Calculated properties

Q: What does DFT-PBEsol give for the (001) surface of AgNiO2 (space group C2/c) (5.0 Å film)?
A: The largest spin moment on one atom is 0.670 μB.

Q: What does DFT-PBEsol give for Ni substituting for Pt (next to 1 Al, 2 Ge, 4 Pt and 4 Sc) in Sc2Pt4AlGe (space group Amm2) (1 in 12)?
A: The density of states within about 0.4 eV of the Fermi level is 0.332 states/eV per atom.

Q: What does SOGGA give for Ni₂PtCoSiGe (space group Imm2) (remark: doubtful: it includes the strain energy of another functional's geometry)?
A: The formation energy is -0.46 eV per atom.

Task: estimate the DFT (LDA) result for the neutral point defect V(Sb) (4-fold site) in Rh₄ZrLa₂Sb₃ (space group P-4m2) (pure-element reservoirs, 30-atom supercell) (remark: doubtful: it includes the strain energy of another functional's geometry).
Answer: formation energy 4.62 eV

Q: What does DFT-r2SCAN give for the neutral point defect V(Cu) (next to 6 Al and 6 Cu) in Al₂Cu₃Ag₂ (space group R3m) (cell size N_atoms = 28)?
A: The mean outward shift of the defect site's first shell of neighbours is -0.012 Å and the largest shift of a host atom is 0.061 Å.

Q: What does SCAN+rVV10 give for Mg₅SrSe₅S (space group Cm)?
A: The electron effective mass is 0.40 electron masses.

Task: estimate the DFT (LDA) result for the point defect O(F) in RhBaF₆ (space group R-3m) (1 of 18 replaced) (remark: doubtful: it includes the strain energy of another functional's geometry).
Answer: substitution energy 2.33 eV

Q: What does r2SCAN+rVV10 give for Au substituting for Cd (site 2 of 3) in ScCd3InO6 (space group R3m) (1 in 12)?
A: The net spin moment of the cell is 1 μB and the largest spin moment on one atom is 0.259 μB.

Task: estimate the DFT-PBEsol result for the TiAl₂SrO₆(001) surface (space group C2/c) (slab thickness = 8.3 Å).
Answer: surface energy 1.11 J/m²

Task: estimate the DFT (LDA) result for Au4Ag3In2 (space group C2/m).
Answer: density of states within about 0.2 eV of the Fermi level 0.306 states/eV per atom

Task: estimate the SG4 result for Y₃C₂ (space group P-3m1).
Answer: density of states within about 0.2 eV of the Fermi level 0.444 states/eV per atom

Q: What does PET-OMat-S (machine-learned potential) give for MnCoGa (space group I4mm)?
A: The elastic constant C44 is 83.03 GPa and the Poisson's ratio (Hill average) is 0.326.

Task: estimate the MACE-MPA-0 (machine-learned potential) result for NiRb₂Br₅ (space group I4mm).
Answer: volume 36.0 Å³ per atom

Q: What does DFT-r2SCAN give for the point defect S(O) in rhombohedral NbKO₃ (1 of 21 replaced)?
A: The substitution energy is 3.87 eV.

Q: What does OFR2 give for AlCu₅Ni₆ (space group Immm) (remark: doubtful: it includes the strain energy of another functional's geometry)?
A: The formation energy is -0.10 eV per atom.

Task: estimate the EAM (force field) result for Al₂W₃Ti₃ (space group R32).
Answer: volume 17.4 Å³ per atom

Task: estimate the vdW-DF2 result for the neutral point defect V(Ta) (next to 8 Ta) in Ta₅Ti₂ (space group I4/mmm) (cell size N_atoms = 35).
Answer: density of states within about 0.4 eV of the Fermi level 1.454 states/eV per atom

Task: estimate the DFT-PBEsol result for Cs2MoOF5 (space group I4mm).
Answer: formation energy -2.70 eV per atom

Q: What does DFT-r2SCAN give for NiZr₄Ge (space group I422)?
A: The formation energy is -0.52 eV per atom.

Task: estimate the DFT-r2SCAN result for Fe₂NbTi₃ (space group P4/mmm).
Answer: density of states within about 0.2 eV of the Fermi level 0.536 states/eV per atom

Q: What does HSEsol give for the AuPdV(110) surface (space group I4mm) (slab thickness = 9.7 Å)?
A: The calculated band gap is 0.00 eV.

Q: What does r2SCAN+SOC give for the neutral point defect V(Mg) in Ag₃MgBa₃ (space group P-1) (pure-element reservoirs, 28-atom supercell) (remark: doubtful: it includes the strain energy of another functional's geometry)?
A: The formation energy is 0.66 eV.

Task: estimate the DFT-r2SCAN result for the neutral point defect V(Hf) in Co₃Hf₂Si₄ (space group P2₁/c) (cell size N_atoms = 36).
Answer: density of states within about 0.4 eV of the Fermi level 0.476 states/eV per atom

Task: estimate the DFT (LDA) result for the Pb₃Ba(0001) surface (space group R-3m) (slab thickness = 22.9 Å) (remark: doubtful: it includes the strain energy of another functional's geometry).
Answer: surface energy 0.48 J/m²